Computed values

1. CH$_3$C(CH)CHC(CH$_3$)CH$_2$O on Ru(10-11): RPBE//rev-vdW-DF2 (remark: the same calculation in rev-vdW-DF2 missed its lab check) E$_f$ [CH$_4$(g)/H$_2$O(g)/H$_2$(g) reference] 7.55 eV